DFT results

Compound, Space group, System, Method, Remark, Calculated minimum direct band gap [eV], experiment
KCdCl3 (potassium cadmium trichloride), Pm-3m, -, GW (G0W0@PBE), -, 4.498, -
B1 sodium bromide, -, -, PBE0@PBE, -, 6.106, "band gap 7.5 eV (NaCl structure, approximate value)"
Ga2AlAs3, P3m1, (0001) in-plane biaxial strain of -2.25%, PBE0@PBE, -, 2.406, -
HfGeTiSiO8, I-4m2, 20 GPa, HSE06, -, 3.654, -
AlN (aluminum nitride), -, (0001) in-plane biaxial strain of +1.5%, GGA-PBE, -, 3.760, "unstrained AlN (hexagonal, P63mc): band gap 5.9 eV (293 K)"
SrAl2ZrO6, R32, -, GGA-PBE, -, 3.522, -
MgZn5O6, Cm, -, optB88-vdW, -, 1.097, -
ordered Sn0.25Ge0.75Se, Pm, shear strain of +2.25% between the [010] and [001] directions, LDA, -, 0.737, -
TaO2F, P42/mmc, +3% biaxial strain in the (001) plane, LDA, -, 2.267, "unstrained TaO2F (Pm-3m): optical gap 4.1 eV (powder, diffuse reflectance)"
PbTe, Fm-3m, at 4 GPa, r²SCAN, -, 0.910, "PbTe (rocksalt, Fm-3m) at ambient pressure: smallest direct gap 0.32 eV (300 K)"
Mg2CdZnSe4, P3m1, -, PBE0@PBE, -, 2.934, -
Al2O3 (alumina), R3m, -, GGA-PBEsol, -, 4.069, "Al2O3 (α, R-3c): band gap 8.8 eV (300 K)"
CdGeI4, Pm, -0.75% uniaxial strain along [010], vdW-DF-C09, -, 2.217, -
ordered Ge0.25Si0.75O2, Pmmm, -, PW91, -, 3.160, -
In3GaSe3S, -, sheet, vdW-DF2, -, 1.541, -
InB3N4, Pmm2, -, LDA, doubtful: the gap is so narrow that the bands may be crossed or inverted, 0.686, -